{"formula": "CH3C(CH)O adsorbed on the Si-terminated NiSi2(111) surface", "xc": "RPBE//rev-vdW-DF2", "remark": "the same calculation in rev-vdW-DF2 missed its lab check", "formation energy (against CH4(g), H2O(g) and H2(g)) [eV]": 3.32}
{"formula": "Ru(0001) (clean surface)", "case": "reaction [C5H6O2]H* + Hf(OtBu)4 → [C5H6O2]Hf(OtBu)3* + tBuOH (Hf(OtBu)4 = tetrakis(tert-butoxo)hafnium) at a full inhibitor layer of acetylacetone (enol) (bound by Hacac → C5H7O2* + ½ H2; 2.5 per nm²), less one molecule per cell,, 1.57 nm² periodic slab, gas held at 10 Pa", "xc": "transition-state theory on optB88-vdW//r2SCAN+rVV10", "remark": "not checked against measurements; an unconfirmed saddle; with estimated vibrations", "Arrhenius activation energy of the reaction from the adsorbed state (250 °C) [eV]": 0.65, "log10 of the rate constant of the reaction from the adsorbed state in s⁻¹ (250 °C)": 5.5, "log10 of the reverse rate constant in s⁻¹ (250 °C)": 10.2, "log10 of the reaction probability per collision (250 °C)": -1.7}
{"formula": "a free-standing (001) film of 6 cation layers cut from polar orthorhombic (Pca21) HfO2", "case": "polar axis c, with 1 × (F⁻ added on the positive face and H⁺ added on the negative face) per 26 Å² cell", "xc": "r2SCAN+rVV10", "remark": "not checked against measurements", "change from the bulk in the spacing between cation layers 1 and 2 (counted from the polarization's positive face) [%]": -5.5, "change from the bulk in the spacing between cation layers 2 and 3 (counted from the polarization's positive face) [%]": -0.8, "change from the bulk in the spacing between cation layers 3 and 4 (counted from the polarization's positive face) [%]": -0.6, "change from the bulk in the spacing between cation layers 4 and 5 (counted from the polarization's positive face) [%]": 0.4, "change from the bulk in the spacing between cation layers 5 and 6 (counted from the polarization's positive face) [%]": -1.3}
{"formula": "iridium (111) substrate carrying an adsorbed layer of atomic zinc", "case": "1.03 nm² surface supercell", "xc": "optB88-vdW//rev-vdW-DF2", "remark": "not checked against measurements", "mean adsorption energy per adsorbate (negative if bound) (1.0 per nm²) [eV]": -1.68, "mean adsorption energy per adsorbate (negative if bound) (15.5 per nm²) [eV]": -1.83, "mean adsorption energy per adsorbate (negative if bound) (18.4 per nm²) [eV]": -1.54}
{"formula": "aqueous oxidation of the Si-Si bond of Si(SiH3)(OH)2-SiH3 (a cluster model of silicon) by H2O2 with H3O⁺", "case": "stepwise oxidation mechanism, with 3 additional explicit waters, etchant as a preformed complex at 1 M", "xc": "r2SCAN-D4/SMD//B3LYP-D4", "remark": "this method missed its lab check; in ωB97M-V/SMD it lies below a neighboring minimum, so is no barrier from that side", "Gibbs energy of the first transition state relative to the separated reactants (Si-O forms and H transfer, 25 °C) [kJ/mol]": 36.2}
{"formula": "H2 adsorbed on bare wurtzite ZnO(10-10)", "case": "coverage 0.75 per nm², intact", "xc": "rev-vdW-DF2//r2SCAN+rVV10", "adsorption energy (negative if bound) [eV]": -0.15}
{"formula": "bilayer of α-In2Se3 (fourfold side up) on α-In2Se3 (fourfold side down) in AbBcA AcBbA stacking", "case": "at 4 GPa vertical pressure, sites listed from the bottom up, capitals for anions", "xc": "HSE06-D3(BJ) on r2SCAN+rVV10 geometries", "remark": "not checked against measurements; a layer's own planes slip at some shifts, so it may keep its form only by symmetry; sensitive to the layer spacing, which this method didn't relax", "energy (enthalpy) relative to AbBcA BaCcB stacking [meV per unit cell]": 447.77}
{"formula": "clean TiN(100) surface", "case": "reaction [C5H7O2]* + Ru(chd)(CO)3 → [C5H7O2]Ru(chd)(CO)2* + CO (Ru(chd)(CO)3 = tricarbonyl(1,3-cyclohexadiene)ruthenium) at a full inhibitor layer of acetylacetone (enol) (bound by Hacac → C5H7O2* + ½ H2; 3.4 per nm²), 1.78 nm² periodic slab, gas held at 10 Pa", "xc": "transition-state theory on optB88-vdW//r2SCAN+rVV10", "remark": "not checked against measurements; a structure isn't fully relaxed; from a constrained structure, not a true saddle; its electronic state is in doubt; with estimated vibrations", "log10 of the rate constant of the reaction from the adsorbed state in s⁻¹ (250 °C)": -42.5}
{"formula": "the aqueous equilibrium [Pb(H2O)6]²⁺ ⇌ [Pb(OH)(H2O)4]⁺ + H2O + H⁺", "xc": "PBE0-D3(BJ)/SMD//B3LYP-D4 with no outer waters and a literature proton hydration energy", "remark": "the same calculation in ωB97M-V/SMD missed its lab check; the method's mean absolute error on like measurements is 4.1 log units", "pKa at 25 °C": 7.4}
{"formula": "CCCHCC(ads) → CHCC(ads) + C2(ads) on ScSi(010) (Sc/Si termination, cell axes c < a < b)", "xc": "rev-vdW-DF2", "C-C distance in the transition state (breaking bond) [Å]": 1.84, "magnitude of the transition state's imaginary frequency (rigid slab) [cm-1]": 318, "net Bader charge on the adsorbate in the transition state [e]": -3.67, "zero-point correction to the forward barrier [eV]": -0.09}
{"formula": "[YF4(OH)(H2O)2]²⁻ in aqueous solution", "case": "seven-coordinate pentagonal bipyramid, singlet spin state", "xc": "B3LYP-D4/C-PCM with no outer waters", "shortest bond length from Y to F [Å]": 2.160, "longest bond length from Y to F [Å]": 2.243, "bond length from Y to hydroxide [Å]": 2.243, "shortest bond length from Y to water [Å]": 2.658, "longest bond length from Y to water [Å]": 2.731}
{"formula": "α-quartz SiO2", "sg": "P3221", "case": "Pt on Si's site, charge 0, spin 1, about C2 symmetry, nucleus: Si with 4 O at 1.61 to 1.63 Å, 3.17 Å from the atom with the most spin, mean of 2 alike", "xc": "DD-PBE0 on HSE06 geometries", "net spin on the atom (in its Voronoi cell) [electrons]": 0.000}
{"formula": "decomposition of surface-bound CH3CH2C to CH3CHC* and H* on Ru/Si-terminated CsCl-type RuSi (110)", "xc": "rev-vdW-DF2", "C-H distance in the transition state (breaking bond) [Å]": 1.83, "magnitude of the transition state's imaginary frequency (rigid slab) [cm-1]": 453, "net Bader charge on the adsorbate in the transition state [e]": -1.00, "zero-point correction to the forward barrier [eV]": -0.14}
{"formula": "amorphous In-Ga-Zn-O (In:Ga:Zn = 3:1:1)", "case": "Ga atom (bonded to 4 O; 3.49 Å from the defect) at interstitial H (charge -1; as a hydroxyl; nearest metals Ga at 2.5 Å, In at 2.7 Å, In at 3.0 Å, In at 3.0 Å and In at 3.3 Å)", "xc": "r²SCAN", "remark": "such values missed their lab check; a learned potential made the glass; it may ionize in a larger cell; metals trap two of the electrons, and in HSE06 such forms are almost never as stable as charge +1; includes a lasting rearrangement of the glass", "quadrupole coupling C_Q of ⁷¹Ga [MHz]": 12.6, "field-gradient asymmetry η": 0.81}
{"formula": "subsurface C_i beneath Co/Si-terminated CoSi(100)", "case": "1.3 C/nm², most stable site at a depth of 2.15–4.3 Å", "xc": "BEEF-vdW on rescaled rev-vdW-DF2 geometries", "remark": "the same calculation in rev-vdW-DF2 missed its lab check on pure metals; the clean slab may be magnetic", "absorption energy (C taken from gaseous CH4 minus 2 H2, negative if exothermic) [eV]": 4.87}
{"formula": "Si-Si bond cleavage in SiH2F-SiH3 (a cluster model of silicon) by HF in aqueous solution", "case": "explicit solvation by 3 further H2O, 1 mol dm⁻³ etchant, by an associative mechanism", "xc": "r2SCAN-D4/SMD//B3LYP-D4", "remark": "this method missed its lab check", "Gibbs energy barrier at 25 °C (largest rise from the reactants or any minimum reached first) [kJ/mol]": 78.9, "log10 of the Eyring rate per bond in s⁻¹ (25 °C, 1 mol/L of etchant)": -1.0}